DFT results

| crystal | symmetry | case | method | result |
|---|---|---|---|---|
| 2H-WSe2 | #194 | N substitutional on Se next to a P substitutional on Se, 2H polytype, at the measured lattice, charge 0, C1 symmetry, atom: the defect's P, with 3 W as neighbours | DFT (r2SCAN) | ω_E (stiffest axis, all other atoms clamped) 347 1/cm; middle principal Einstein frequency of the atom with the rest of the lattice held fixed 332 1/cm; single-atom vibrational frequency in the softest direction with all other atoms frozen 329 1/cm |
| Si | - | substitutional S dopant next to a Ni interstitial defect, charge +2, C1 symmetry, atom: the defect's S, with 1 Ni and 4 Si as neighbours | PBEsol at r²SCAN's lattice | ω_E (stiffest axis, all other atoms clamped, 64-site cell, 1 k-point) 321 1/cm |
| cubic Sc2O3 | - | N substitutional on O, charge +4, C1 symmetry, atom: the defect's N, with 2 O and 4 Sc as neighbours | DFT (r2SCAN) | ω_E (stiffest axis, all other atoms clamped) 882 1/cm; middle principal Einstein frequency of the atom with the rest of the lattice held fixed 751 1/cm; single-atom vibrational frequency in the softest direction with all other atoms frozen 238 1/cm |
| 4H-SiC | #186 | P substitutional on C next to a Ti substitutional on Si, 4H polytype, charge 0, Cs but nearly C3v symmetry, atom: the defect's P, with 3 Si and 1 Ti as neighbours | HSE06 at r²SCAN's lattice | ω_E (stiffest axis, all other atoms clamped) 460 1/cm |
| polar orthorhombic HfO2 | #29 | C substitutional on O, charge -2, at a 4-fold site of O, C1 symmetry, atom: the defect's C, with 4 Hf as neighbours | DFT (r2SCAN) | ω_E (stiffest axis, all other atoms clamped) 819 1/cm; middle principal Einstein frequency of the atom with the rest of the lattice held fixed 713 1/cm; single-atom vibrational frequency in the softest direction with all other atoms frozen 671 1/cm |